Calculated properties

Q: What does DFT-r2SCAN give for the (150) surface of HfTiZnN in Cmcm?
A: The surface energy per unit area is 1.80 J m⁻².

Task: estimate the DFT-HSE06 result for Sn3GeO5 in P21.
Answer: ΔHf -1.34 eV atom⁻¹

Q: What does DFT-r2SCAN give for the (010) surface of columbite-type MgV2O6 in Pbcn?
A: The ionization potential is 8.41 eV.

Q: What does DFT-r2SCAN give for CaIrB in Cmce?
A: The ρ is 7.51 g/cc, the decomposition energy ΔEd (compound minus competing phases) is 15 meV atom⁻¹, the cohesive energy per atom is 5.76 eV atom⁻¹ and the electronic density of states at the Fermi level N(EF) is 0.30 per eV per atom.

Q: What does DFT-PBEsol give for Tb16WP15 in Im-3m?
A: The bulk modulus B0 is 91 GPa.

Task: estimate the r²SCAN+rVV10 result for a (010)-oriented surface of Ag5Ga in C2/m.
Answer: surface energy per unit area 1.28 J m⁻²

Q: What does a hydrogen-like model (on r²SCAN's band mass) give for interstitial Li in Cd2Ge2AsP3 in C2 (remark: a hydrogen-like estimate)?
A: The donor level below the CBM is 0.01 eV and the ionisation energy of the defect's deepest level with respect to the closer band edge is 0.01 eV.

Task: estimate the DFT-r2SCAN result for Hf2Zr8ZnSb5 in I422.
Answer: {001} Wulff area fraction 1.2 %

Task: estimate the r²SCAN+rVV10 result for SrBi2O4 in C2/m.
Answer: magnetic moment 0.00 Bohr magnetons per atom

Task: estimate the r²SCAN+rVV10 result for YInO3 in P63cm.
Answer: ΔHf -2.91 eV atom⁻¹

Task: estimate the DFT-HSE06 result for Pb4Bi2Te7 in R-3m.
Answer: computed Eg (direct) 0.98 eV

Q: What does r²SCAN+U+rVV10 give for YCr(BO3)2 in R-3?
A: The ΔHf is -2.99 eV atom⁻¹.